Simulation summary

With DD-RSH-CAM, we obtain for Mg on Zr's site in PbZrO3 [Pbam] (remark: this charge state isn't settled) a distance from the Mg atom to its nearest neighbour, O (charge 0) of 2.02 Å, a displacement of the Mg atom from the lattice site (charge 0) of 0.14 Å, a distance from the Mg atom to its nearest neighbour, O (charge -2) of 2.01 Å and a displacement of the Mg atom from the lattice site (charge -2) of 0.09 Å. With DD-RSH-CAM, we obtain for Mg replacing Hf (Mg_Hf) in t-HfO2 a distance from the Mg atom to its nearest neighbour, O (charge +2) of 2.00 Å, a displacement of the Mg atom from the lattice site (charge +2) of 0.35 Å, a distance from the Mg atom to its nearest neighbour, O (charge 0) of 1.97 Å, a displacement of the Mg atom from the lattice site (charge 0) of 0.32 Å, a distance from the Mg atom to its nearest neighbour, O (charge -2) of 2.06 Å and a displacement of the Mg atom from the lattice site (charge -2) of 0.01 Å. With DFT-HSE06, we obtain for Mg on Ge's site in rutile GeO2 [P42/mnm] a distance from the Mg atom to its nearest neighbour, O (charge 0) of 1.97 Å, a displacement of the Mg atom from the lattice site (charge 0) of 0.00 Å, a distance from the Mg atom to its nearest neighbour, O (charge -1) of 1.94 Å, a displacement of the Mg atom from the lattice site (charge -1) of 0.07 Å, a distance from the Mg atom to its nearest neighbour, O (charge -2) of 1.99 Å and a displacement of the Mg atom from the lattice site (charge -2) of 0.00 Å. With DD-RSH-CAM, we obtain for interstitial Mg in rutile TiO2 [P42/mnm] a distance from the Mg atom to its nearest neighbour, O (charge +2) of 1.86 Å and a distance from the Mg atom to its nearest neighbour, O (charge +1) of 1.86 Å. Calculations on Mg replacing Nb (Mg_Nb) in trigonal LiNbO3 with DFT-r2SCAN yield a distance from the Mg atom to its nearest neighbour, O (charge +2) of 1.86 Å, a displacement of the Mg atom from the lattice site (charge +2) of 0.72 Å, a distance from the Mg atom to its nearest neighbour, O (charge +1) of 1.90 Å, a displacement of the Mg atom from the lattice site (charge +1) of 0.56 Å, a distance from the Mg atom to its nearest neighbour, O (charge -3) of 2.03 Å and a displacement of the Mg atom from the lattice site (charge -3) of 0.08 Å. Calculations on Mg replacing Zr (Mg_Zr) in ordered Hf0.5Zr0.5O2 [Cmmm] with DFT-HSE06 (remark: this charge state isn't settled) yield a distance from the Mg atom to its nearest neighbour, O (charge +2) of 1.86 Å, a displacement of the Mg atom from the lattice site (charge +2) of 0.51 Å, a distance from the Mg atom to its nearest neighbour, O (charge +1) of 1.92 Å, a displacement of the Mg atom from the lattice site (charge +1) of 0.40 Å, a distance from the Mg atom to its nearest neighbour, O (charge -2) of 2.12 Å and a displacement of the Mg atom from the lattice site (charge -2) of 0.01 Å. With DFT-r2SCAN, we obtain for Mg on Zn's site in ZnInGaO4 [R3m] (remark: this charge state isn't settled) a distance from the Mg atom to its nearest neighbour, O (charge +1) of 1.97 Å and a displacement of the Mg atom from the lattice site (charge +1) of 0.09 Å. Calculations on Mg at an interstitial site (Mg_i) in B-O5Ta2 with DD-RSH-CAM yield a distance from the Mg atom to its nearest neighbour, O (charge +2) of 1.94 Å and a distance from the Mg atom to its nearest neighbour, O (charge +1) of 1.94 Å.